Calculated properties

WSi2 (I4/mmm), K on W's site | optB86b-vdW on r²SCAN geometries (remark: not checked against measurements; may not be converged with the cell's size) | K impurity formation energy, referenced to bulk K and bulk W: 7.31 eV
IrSi (No. 62), F_{i} defect, lowest-energy site, F referenced to gas-phase F2 | RPBE on rescaled r²SCAN geometries (remark: not checked against measurements) | energy of solution ΔE_sol (ZPE not included): 0.90 eV | solution energy including r2SCAN zero-point energy: 0.93 eV